Calculated properties

## Ti2Co2SiGe (P21/m), 2 + 2 superlattice
HSE06 results
calculated VBM–CBM gap: 0.0 eV

## CoPdSi2 (Pmn21), 2 + 2 superlattice
PBEsol results
calculated VBM–CBM gap: 0.0 eV

## Mn2FeGe (F-43m)
optB86b-vdW results
remark: doubtful
calculated VBM–CBM gap: 0.0 eV

## CoFe6MnNi2Pd2 (Pm), 1 + 1 superlattice
OFR2 results
calculated VBM–CBM gap: 0.0 eV

## Co6FeGa4Mn (Cmmm), 1 + 1 superlattice
r²SCAN results
calculated VBM–CBM gap: 0.0 eV

## AlB2-type titanium diboride
r²SCAN results
calculated VBM–CBM gap: 0.0 eV
expt.: band gap 0 eV (a metal, no gap)

## AuCaCuSn2 (P2/m), 1 + 1 superlattice
HSE06 results
calculated VBM–CBM gap: 0.0 eV

## Cd2Cs2LaS6Sc (C2/m), 1 + 1 superlattice
TPSS results
calculated VBM–CBM gap: 2.4 eV

## rutile germanium dioxide (P42/mnm)
MS2 results
calculated VBM–CBM gap: 2.2 eV
expt.: band gap 4.68 eV (rutile)

## ordered Al0.5Ga0.5N (P3m1), 2 + 2 superlattice
HSE06 results
calculated VBM–CBM gap: 4.2 eV

## Ca3S4SeSr3Te (P1), 1 + 1 superlattice
M08-SO results
calculated VBM–CBM gap: 4.7 eV

## AuPdTa5V (Pmm2), 1 + 1 superlattice
PBEsol results
calculated VBM–CBM gap: 0.0 eV

## Pb3S2SnTe2 (Cm)
HSE06 results
calculated VBM–CBM gap: 1.0 eV

## Ti2PSe2, sheet, two layers, parallel, Se over Ti
rVV10 results
calculated VBM–CBM gap: 0.0 eV

## ZnCdC2N4 (R-3m), 2 + 2 superlattice
HSE03 results
calculated VBM–CBM gap: 3.3 eV

## AgAu4Ta (P4/mmm)
TPSS results
calculated VBM–CBM gap: 0.0 eV

## GeO4Ti (Cmmm), 1 + 1 superlattice
HSE06 results
calculated VBM–CBM gap: 3.0 eV

## ordered Hf0.5Ti0.5GeO4 (I-4), 1 + 1 superlattice
HSE06 results
calculated VBM–CBM gap: 4.3 eV

## FeGaMnNi4Si (P4mm), 2 + 2 superlattice
PBEsol results
calculated VBM–CBM gap: 0.0 eV

## W2CoNi (I4/mmm)
LDA results
calculated VBM–CBM gap: 0.0 eV

## wolframite-type manganese molybdate
LDA results
remark: doubtful: the gap is so narrow that the bands may be crossed or inverted
calculated VBM–CBM gap: 0.1 eV

## InGaSSe2, sheet
rev-vdW-DF2 results
calculated VBM–CBM gap: 0.4 eV

## Au2Li (Fd-3m)
MS0 results
calculated VBM–CBM gap: 0.0 eV

## BaPbS6Ti2 (P4/mmm), 2 + 2 superlattice
PBEsol results
calculated VBM–CBM gap: 0.0 eV